{"formula": "ordered Mg0.5Zn0.5O", "sg": "P3m1", "case": "uniaxial [0001] strain of +3%", "xc": "PBEsol", "static dielectric constant κ": 8}
{"formula": "ordered PbHgSe0.5Te1.5", "sg": "Pm", "xc": "PBEsol", "mass per unit volume [g/cm3]": 8.038, "nearest-neighbor distance averaged over all atoms [Å]": 2.840, "unit-cell parameter a [Å]": 7.590, "lattice constant b [Å]": 4.483, "lattice constant c [Å]": 7.756, "angle β between the conventional lattice vectors a and c [degrees]": 90.13}
{"formula": "ordered Sn0.25Si0.75", "sg": "C2", "case": "using the GeSi3 cell parameters", "xc": "PBE+SOC", "mean density of states in a window of roughly ±0.2 eV centred on E_F [states/eV per atom]": 0.178}
{"formula": "ordered Sn0.5Si0.5O2", "sg": "P2", "case": "(100) biaxial strain, ε = +1.6%", "xc": "PBE", "E(ε) − E(0) [meV/atom]": 1.039, "half-trace of the in-plane stress tensor (compression negative) [GPa]": 0.945}